fluorinated monoclinic HfO2(-111), with 18.3 F per nm², surface Hf atom (bonded to 3 O and 4 F, and to Cl of the adsorbate; 2.0 Å below the adsorbate-free surface's top heavy atom) beside intact adsorbed ZrCl4, coverage 0.76 per nm²
functional: PBEsol ΔSCF on r2SCAN+rVV10 geometries
remark: its lab check passed, but had no case like this; the surface is metastable, as it has a lower form; partly dissociated, with a bond stretched by over 18%; its calibration, in a metal, may not carry over; less sure, as electrons probably drifted into a level that the hole pulls down; less sure for a transition metal in a compound
E$_{B}$(Hf 4f7/2) (adsorbate-free surface E$_{vac}$ = 0, calibrated to one experimental line): 24.22 eV